Simulation summary

zinc-blende CdTe (F-43m), Na on Cd's site next to a vacancy of Te, charge -1, atom: Na with 3 Te at 3.04 to 3.07 Å and 2 Cd at 3.53 Å, part of the defect by PBEsol ΔSCF on r²SCAN geometries (remark: such values missed their lab check, which had only other elements) -> Na 1s core-level binding energy shift relative to substitutional Na on the Cd site in charge state -1 0.88 eV